Simulation summary

cubic yttrium oxide, substitutional Al on the Y site, charge +2, spin 1, on the Y site with 6 O at a mean 2.28 Å, about C2 symmetry, nucleus: Y with 6 O at 2.24 to 2.37 Å, 4.96 Å from the atom with the most spin, mean of 2 alike | r2SCAN on HSE06 geometries (remark: the isotropic part lacks core polarization) | isotropic ⁸⁹Y hyperfine coupling a -0.17 MHz | axial ⁸⁹Y hyperfine coupling b (A∥ = a + 2b) -0.49 MHz
m-hafnium oxide, Zr–Y defect pair (Zr_Hf–Y_Hf), charge +1, spin 1, about C1 symmetry, nucleus: Y with 7 O at 2.16 to 2.37 Å, part of the defect, 2.37 Å from the atom with the most spin | PBEsol on HSE06 geometries (remark: the isotropic part lacks core polarization) | isotropic ⁸⁹Y hyperfine coupling a 2.01 MHz | axial ⁸⁹Y hyperfine coupling b (A∥ = a + 2b) 0.15 MHz